Simulation summary

| compound | symmetry | system | functional | spin–orbit-corrected G₀W₀(r²SCAN) bandgap [eV] | CBM exchange splitting Δex (G₀W₀/r²SCAN + SOC) [eV] | E(lowest empty d) − E_CBM (G₀W₀/r²SCAN + SOC) [eV] |
|---|---|---|---|---|---|---|
| CaCrTeO6 | P-31c | start: r²SCAN | spin-polarised G0W0 from r²SCAN (with PBEsol+U's spin-orbit coupling added) | 2.21 | 0.00 | 0.00 |
| rhombohedral SrNi2As2O8 | R-3, rhombohedral | start: r²SCAN | spin-polarised G0W0 from r²SCAN (with r²SCAN+U's spin-orbit coupling added) | 4.31 | 0.00 | 0.56 |
| orthorhombic NiLiSbO4 | Imma, orthorhombic | start: r²SCAN | spin-polarised G0W0 from r²SCAN (with r²SCAN+U's spin-orbit coupling added) | 3.34 | 0.00 | 1.62 |